Calculated properties

crystal	symmetry	system	theory	remark	result
monoclinic ScTaO₄	C2/c	holes in the valence band	r²SCAN+SOC	-	thermopower at 300 K for a doping level of 1e+18 cm⁻³ 693 μV/K; thermopower at 300 K for a doping level of 1e+19 cm⁻³ 495 μV/K; thermopower at 300 K for a doping level of 1e+20 cm⁻³ 298 μV/K; thermopower at 300 K for a doping level of 1e+21 cm⁻³ 116 μV/K
tetragonal Ag₂InGaS₄	I4̄	electron transport	r²SCAN+SOC	-	thermopower at 300 K for a doping level of 1e+18 cm⁻³ -264 μV/K; thermopower at 300 K for a doping level of 1e+19 cm⁻³ -101 μV/K; thermopower at 300 K for a doping level of 1e+20 cm⁻³ -28 μV/K
SnF4	I4/mmm	holes	HSE06+SOC	-	thermopower at 300 K for a doping level of 1e+18 cm⁻³ 774 μV/K; thermopower at 300 K for a doping level of 1e+19 cm⁻³ 576 μV/K; thermopower at 300 K for a doping level of 1e+20 cm⁻³ 379 μV/K; thermopower at 300 K for a doping level of 1e+21 cm⁻³ 196 μV/K
ScSe2	C2/m	holes	HSE06+SOC	-	thermopower at 300 K for a doping level of 1e+18 cm⁻³ 430 μV/K; thermopower at 300 K for a doping level of 1e+19 cm⁻³ 237 μV/K; thermopower at 300 K for a doping level of 1e+20 cm⁻³ 84 μV/K; thermopower at 300 K for a doping level of 1e+21 cm⁻³ 35 μV/K
YAgZnF6	P-31c	holes	r²SCAN+SOC	The holes are so heavy that they may hop rather than move in bands, which the calculation assumes	thermopower at 300 K for a doping level of 1e+18 cm⁻³ 811 μV/K; thermopower at 300 K for a doping level of 1e+19 cm⁻³ 613 μV/K; thermopower at 300 K for a doping level of 1e+20 cm⁻³ 414 μV/K; thermopower at 300 K for a doping level of 1e+21 cm⁻³ 214 μV/K
orthorhombic Sr₂PO₃N	Pnma	holes in the valence band	r²SCAN+SOC	-	thermopower at 300 K for a doping level of 1e+18 cm⁻³ 656 μV/K; thermopower at 300 K for a doping level of 1e+19 cm⁻³ 457 μV/K; thermopower at 300 K for a doping level of 1e+20 cm⁻³ 260 μV/K; thermopower at 300 K for a doping level of 1e+21 cm⁻³ 73 μV/K
YP7	P21/c	holes	HSE06+SOC	-	thermopower at 300 K for a doping level of 1e+18 cm⁻³ 578 μV/K; thermopower at 300 K for a doping level of 1e+19 cm⁻³ 381 μV/K; thermopower at 300 K for a doping level of 1e+20 cm⁻³ 189 μV/K; thermopower at 300 K for a doping level of 1e+21 cm⁻³ 42 μV/K
BaAg2GeSe4	I222	holes	r²SCAN+SOC	The undoped crystal's own electrons and holes change the coefficient by 10 μV/K or more up to 10¹⁸ per cm³ at 600 K and up to 10¹⁹ at 900 K, and the second set's often at heavier doping and lower temperature too. Those values hang on the gap, and on giving electrons and holes the same relaxation time. r2SCAN usually makes a gap too narrow. HSE06 gives these bands a gap of 0.93 eV	thermopower at 300 K for a doping level of 1e+18 cm⁻³ 372 μV/K; thermopower at 300 K for a doping level of 1e+19 cm⁻³ 185 μV/K; thermopower at 300 K for a doping level of 1e+20 cm⁻³ 56 μV/K
monoclinic Ag₂SeF₆	C2/m	holes in the valence band	HSE06+SOC	-	thermopower at 300 K for a doping level of 1e+18 cm⁻³ 588 μV/K; thermopower at 300 K for a doping level of 1e+19 cm⁻³ 391 μV/K; thermopower at 300 K for a doping level of 1e+20 cm⁻³ 202 μV/K; thermopower at 300 K for a doping level of 1e+21 cm⁻³ 65 μV/K
orthorhombic Sr₃TeSe₂	Immm	electron transport	r²SCAN+SOC	-	thermopower at 300 K for a doping level of 1e+18 cm⁻³ -487 μV/K; thermopower at 300 K for a doping level of 1e+19 cm⁻³ -292 μV/K; thermopower at 300 K for a doping level of 1e+20 cm⁻³ -120 μV/K; thermopower at 300 K for a doping level of 1e+21 cm⁻³ -29 μV/K
orthorhombic CuGaSeS	I2₁2₁2₁	holes in the valence band	HSE06+SOC	-	thermopower at 300 K for a doping level of 1e+18 cm⁻³ 502 μV/K; thermopower at 300 K for a doping level of 1e+19 cm⁻³ 312 μV/K; thermopower at 300 K for a doping level of 1e+20 cm⁻³ 158 μV/K; thermopower at 300 K for a doping level of 1e+21 cm⁻³ 65 μV/K
tetragonal Ba₂Ca₂P₂S	I4/mmm	electron transport	r²SCAN+SOC	The undoped crystal's own electrons and holes change the coefficient by 10 μV/K or more up to 10¹⁸ per cm³ at 900 K, and the second set's often at heavier doping and lower temperature too. Those values hang on the gap, and on giving electrons and holes the same relaxation time. r2SCAN usually makes a gap too narrow. HSE06 gives these bands a gap of 1.13 eV	thermopower at 300 K for a doping level of 1e+18 cm⁻³ -387 μV/K; thermopower at 300 K for a doping level of 1e+19 cm⁻³ -199 μV/K; thermopower at 300 K for a doping level of 1e+20 cm⁻³ -68 μV/K
orthorhombic BaSb₂Xe₅F₂₂	Fmmm	holes in the valence band	HSE06+SOC	The holes are so heavy that they may hop rather than move in bands, which the calculation assumes	thermopower at 300 K for a doping level of 1e+18 cm⁻³ 684 μV/K; thermopower at 300 K for a doping level of 1e+19 cm⁻³ 486 μV/K; thermopower at 300 K for a doping level of 1e+20 cm⁻³ 286 μV/K; thermopower at 300 K for a doping level of 1e+21 cm⁻³ 72 μV/K
Al7BN8	Cm	holes	HSE06+SOC	-	thermopower at 300 K for a doping level of 1e+18 cm⁻³ 557 μV/K; thermopower at 300 K for a doping level of 1e+19 cm⁻³ 360 μV/K; thermopower at 300 K for a doping level of 1e+20 cm⁻³ 177 μV/K; thermopower at 300 K for a doping level of 1e+21 cm⁻³ 88 μV/K
monoclinic Na₂ZnGe₂S₆	Cc	holes in the valence band	r²SCAN+SOC	-	thermopower at 300 K for a doping level of 1e+18 cm⁻³ 560 μV/K; thermopower at 300 K for a doping level of 1e+19 cm⁻³ 364 μV/K; thermopower at 300 K for a doping level of 1e+20 cm⁻³ 183 μV/K; thermopower at 300 K for a doping level of 1e+21 cm⁻³ 72 μV/K
SrPdF4	I4/mcm	holes	r²SCAN+SOC	The undoped crystal's own electrons and holes change the coefficient by 10 μV/K or more up to 10¹⁸ per cm³ at 900 K, and the second set's often at heavier doping and lower temperature too. Those values hang on the gap, and on giving electrons and holes the same relaxation time. r2SCAN usually makes a gap too narrow. HSE06 gives these bands a gap of 3.58 eV; The holes are so heavy that they may hop rather than move in bands, which the calculation assumes	thermopower at 300 K for a doping level of 1e+18 cm⁻³ 806 μV/K; thermopower at 300 K for a doping level of 1e+19 cm⁻³ 607 μV/K; thermopower at 300 K for a doping level of 1e+20 cm⁻³ 409 μV/K; thermopower at 300 K for a doping level of 1e+21 cm⁻³ 212 μV/K
orthorhombic Cu₃TaTe₂Se₂	Cmm2	electron transport	r²SCAN+SOC	The undoped crystal's own electrons and holes change the coefficient by 10 μV/K or more up to 10¹⁸ per cm³ at 900 K, and the second set's often at heavier doping and lower temperature too. Those values hang on the gap, and on giving electrons and holes the same relaxation time. r2SCAN usually makes a gap too narrow. HSE06 gives these bands a gap of 1.73 eV	thermopower at 300 K for a doping level of 1e+18 cm⁻³ -592 μV/K; thermopower at 300 K for a doping level of 1e+19 cm⁻³ -396 μV/K; thermopower at 300 K for a doping level of 1e+20 cm⁻³ -216 μV/K; thermopower at 300 K for a doping level of 1e+21 cm⁻³ -71 μV/K
triclinic La₄As₂O₄S₅	P1	holes in the valence band	r²SCAN+SOC	-	thermopower at 300 K for a doping level of 1e+18 cm⁻³ 666 μV/K; thermopower at 300 K for a doping level of 1e+19 cm⁻³ 468 μV/K; thermopower at 300 K for a doping level of 1e+20 cm⁻³ 268 μV/K; thermopower at 300 K for a doping level of 1e+21 cm⁻³ 71 μV/K
beta-KSiH3	Pnma	electrons	r²SCAN+SOC	-	thermopower at 300 K for a doping level of 1e+18 cm⁻³ -460 μV/K; thermopower at 300 K for a doping level of 1e+19 cm⁻³ -267 μV/K; thermopower at 300 K for a doping level of 1e+20 cm⁻³ -121 μV/K; thermopower at 300 K for a doping level of 1e+21 cm⁻³ -87 μV/K
tetragonal Ga₂SiTe	I4̄2d	electron transport	HSE06+SOC	-	thermopower at 300 K for a doping level of 1e+18 cm⁻³ -533 μV/K; thermopower at 300 K for a doping level of 1e+19 cm⁻³ -340 μV/K; thermopower at 300 K for a doping level of 1e+20 cm⁻³ -168 μV/K; thermopower at 300 K for a doping level of 1e+21 cm⁻³ -52 μV/K
rhombohedral La₃YO₆	R3̄	electron transport	HSE06+SOC	-	thermopower at 300 K for a doping level of 1e+18 cm⁻³ -410 μV/K; thermopower at 300 K for a doping level of 1e+19 cm⁻³ -219 μV/K; thermopower at 300 K for a doping level of 1e+20 cm⁻³ -73 μV/K
orthorhombic BaPtO₂	Cmcm	electron transport	r²SCAN+SOC	The undoped crystal's own electrons and holes change the coefficient by 10 μV/K or more up to 10¹⁸ per cm³ at 900 K, and the second set's often at heavier doping and lower temperature too. Those values hang on the gap, and on giving electrons and holes the same relaxation time. r2SCAN usually makes a gap too narrow. HSE06 gives these bands a gap of 1.85 eV	thermopower at 300 K for a doping level of 1e+18 cm⁻³ -441 μV/K; thermopower at 300 K for a doping level of 1e+19 cm⁻³ -247 μV/K; thermopower at 300 K for a doping level of 1e+20 cm⁻³ -87 μV/K; thermopower at 300 K for a doping level of 1e+21 cm⁻³ -53 μV/K
orthorhombic TeO₂	Pmc2₁	holes in the valence band	r²SCAN+SOC	-	thermopower at 300 K for a doping level of 1e+18 cm⁻³ 600 μV/K; thermopower at 300 K for a doping level of 1e+19 cm⁻³ 402 μV/K; thermopower at 300 K for a doping level of 1e+20 cm⁻³ 211 μV/K; thermopower at 300 K for a doping level of 1e+21 cm⁻³ 68 μV/K
cubic Rb₂Se	-	electron transport	HSE06+SOC	-	thermopower at 300 K for a doping level of 1e+18 cm⁻³ -351 μV/K; thermopower at 300 K for a doping level of 1e+19 cm⁻³ -166 μV/K; thermopower at 300 K for a doping level of 1e+20 cm⁻³ -47 μV/K
tetragonal Sr₂Ca₂As₂O	I4/mmm	electron transport	r²SCAN+SOC	-	thermopower at 300 K for a doping level of 1e+18 cm⁻³ -354 μV/K; thermopower at 300 K for a doping level of 1e+19 cm⁻³ -169 μV/K; thermopower at 300 K for a doping level of 1e+20 cm⁻³ -50 μV/K
LiAl(PO4)(OH)	P-1	holes	r²SCAN+SOC	-	thermopower at 300 K for a doping level of 1e+18 cm⁻³ 737 μV/K; thermopower at 300 K for a doping level of 1e+19 cm⁻³ 539 μV/K; thermopower at 300 K for a doping level of 1e+20 cm⁻³ 341 μV/K; thermopower at 300 K for a doping level of 1e+21 cm⁻³ 149 μV/K
orthorhombic Ba(ClO₄)₂	Fddd	electron transport	HSE06+SOC	-	thermopower at 300 K for a doping level of 1e+18 cm⁻³ -427 μV/K; thermopower at 300 K for a doping level of 1e+19 cm⁻³ -238 μV/K; thermopower at 300 K for a doping level of 1e+20 cm⁻³ -125 μV/K; thermopower at 300 K for a doping level of 1e+21 cm⁻³ -114 μV/K
cubic YRhTe	F4̄3m	holes in the valence band	r²SCAN+SOC	The undoped crystal's own electrons and holes change the coefficient by 10 μV/K or more up to 10¹⁹ per cm³ at 900 K, and the second set's often at heavier doping and lower temperature too. Those values hang on the gap, and on giving electrons and holes the same relaxation time. r2SCAN usually makes a gap too narrow. HSE06 gives these bands a gap of 0.79 eV	thermopower at 300 K for a doping level of 1e+18 cm⁻³ 374 μV/K; thermopower at 300 K for a doping level of 1e+19 cm⁻³ 192 μV/K; thermopower at 300 K for a doping level of 1e+20 cm⁻³ 74 μV/K; thermopower at 300 K for a doping level of 1e+21 cm⁻³ 30 μV/K
tetragonal Ag₂ZnSiO₄	I4̄	holes in the valence band	r²SCAN+SOC	The undoped crystal's own electrons and holes change the coefficient by 10 μV/K or more up to 10¹⁸ per cm³ at 600 K and up to 10¹⁹ at 900 K, and the second set's often at heavier doping and lower temperature too. Those values, of which some even have their sign reversed, hang on the gap, and on giving electrons and holes the same relaxation time. r2SCAN usually makes a gap too narrow. HSE06 gives these bands a gap of 2.06 eV	thermopower at 300 K for a doping level of 1e+18 cm⁻³ 771 μV/K; thermopower at 300 K for a doping level of 1e+19 cm⁻³ 573 μV/K; thermopower at 300 K for a doping level of 1e+20 cm⁻³ 376 μV/K; thermopower at 300 K for a doping level of 1e+21 cm⁻³ 187 μV/K
monoclinic CaCuScSe₃	P2₁/m	electron transport	HSE06+SOC	-	thermopower at 300 K for a doping level of 1e+18 cm⁻³ -488 μV/K; thermopower at 300 K for a doping level of 1e+19 cm⁻³ -291 μV/K; thermopower at 300 K for a doping level of 1e+20 cm⁻³ -104 μV/K; thermopower at 300 K for a doping level of 1e+21 cm⁻³ -18 μV/K
InRhO3	Pnma	holes	r²SCAN+SOC	The undoped crystal's own electrons and holes change the coefficient by 10 μV/K or more up to 10¹⁹ per cm³ at 900 K, and the second set's often at heavier doping and lower temperature too. Those values, of which some even have their sign reversed, hang on the gap, and on giving electrons and holes the same relaxation time. r2SCAN usually makes a gap too narrow. HSE06 gives these bands a gap of 2.17 eV	thermopower at 300 K for a doping level of 1e+18 cm⁻³ 668 μV/K; thermopower at 300 K for a doping level of 1e+19 cm⁻³ 471 μV/K; thermopower at 300 K for a doping level of 1e+20 cm⁻³ 288 μV/K; thermopower at 300 K for a doping level of 1e+21 cm⁻³ 143 μV/K
monoclinic Cd₂OS	Cm	electron transport	HSE06+SOC	-	thermopower at 300 K for a doping level of 1e+18 cm⁻³ -256 μV/K; thermopower at 300 K for a doping level of 1e+19 cm⁻³ -96 μV/K; thermopower at 300 K for a doping level of 1e+20 cm⁻³ -26 μV/K